Simulation summary

alpha-GaN, Fe_Ga–Be_Ga pair, charge -1, spin 5/2, about C1 symmetry, nucleus: Fe with 4 N at 1.95 to 1.99 Å, part of the defect and with the most spin / DFT-HSE06 (remark: transition-metal guests' couplings missed their lab check; the orbital term is left out, and may be large) / ⁵⁷Fe hyperfine coupling constant A_1 (principal values A_1, A_2, A_3 in order of increasing magnitude) -14.9 MHz / ⁵⁷Fe principal HFCC (middle of the three by magnitude) -15.1 MHz / largest-magnitude principal value of the ⁵⁷Fe hyperfine tensor -15.1 MHz / core contribution to A_iso(⁵⁷Fe) -27.3 MHz